{"compound": "monoclinic HfO2", "space_group": "P21/c", "system": "W on Hf's site next to Y on Hf's site, charge +1", "method": "r2SCAN", "net Bader charge of one oxygen atom located 3.1 Å from the center of the defect, for the higher-valued of 2 kinds of site there [e]": -1.28, "Bader charge of one O atom 3.3 Å from the defect center [e]": -1.26, "Bader charge of one Hf atom 3.4 Å from the defect center [e]": 2.66, "Bader charge of one O atom 3.5 Å from the defect center [e]": -1.36, "Bader charge of one O atom 3.7 Å from the defect center [e]": -1.29, "Bader charge of one O atom 3.9 Å from the defect center [e]": -1.36}